Calculated properties

Hf2ZrNbS8 (P3m1) by vdW-DF2 => density of states within about 0.4 eV of the Fermi energy 0.235 states/eV per atom
B19 VPt (Pmma), uniaxially strained by +3.6% along [100] by TM => Fermi-surface average of vF 3.042 10⁵ m/s, E(ε) − E(0) 22.70 meV atom⁻¹, longitudinal stress in uniaxial tension (+) or compression (−) 13.34 GPa
In2Al2PAs3 (Cmm2), +3% biaxial strain in the (001) plane, other dimensions held by PBEsol+D3(BJ) => E(ε) − E(0) 19.62 meV atom⁻¹, half-trace of the in-plane stress tensor (compression negative) 4.243 GPa
NbPt3S3Se5 (P3m1), +0.75% uniaxial strain along [0001] by HSE06+D3(BJ) => density of states within about 0.4 eV of the Fermi energy 0.229 states/eV per atom